Computed values

monoclinic PdRe2O8 [C2] by vdW-DF3-opt2 => computed direct band gap 1.63 eV
monoclinic Ba2Pd(PO4)2 [C2/m] by DFT-HSE06 => computed direct band gap 3.60 eV, computed Eg (with SOC) 3.60 eV
monoclinic SbAsTe3 [C2/m] by DFT-HSE06 => computed direct band gap 1.03 eV
Mn5Ti3GeO18 [Cm] by DFT-r2SCAN => computed direct band gap 1.89 eV, computed Eg (with SOC) 1.86 eV